Simulation summary

## Sc3C4 (P2/c)
r2SCAN results
lowest optical vibration: 84 cm⁻¹
highest vibration at Γ, without the longitudinal shift: 1643 cm⁻¹
root-mean-square frequency of the vibrations: 548 cm⁻¹

## Na6Fe3(PO4)4 (I-43d)
r²SCAN+U results
lowest optical vibration: 45 cm⁻¹

## copper beryllium oxide (CuBe4O5) (P-4m2)
r²SCAN+U results
lowest optical vibration: 71 cm⁻¹

## samarium tantalum oxide (Sm6TaO12) (R-3)
r2SCAN results
lowest optical vibration: 99 cm⁻¹

## Na3CaFe2(PO4)3 (Cmcm)
r²SCAN+U results
lowest optical vibration: 15 cm⁻¹

## barium nickel uranium oxide (Ba2NiUO6) (Fm-3m)
r²SCAN+U results
lowest optical vibration: 59 cm⁻¹

## LiBF4 (Cmcm)
r²SCAN+rVV10 results
lowest optical vibration: 113 cm⁻¹
highest vibration at Γ, with the longitudinal shift: 1218 cm⁻¹
total width of the hyperbolic ranges: 431 cm⁻¹
lowest polar vibration: 230 cm⁻¹

## Na6SrCaFe4(PO4)6 (R-3)
r²SCAN+U results
lowest optical vibration: 51 cm⁻¹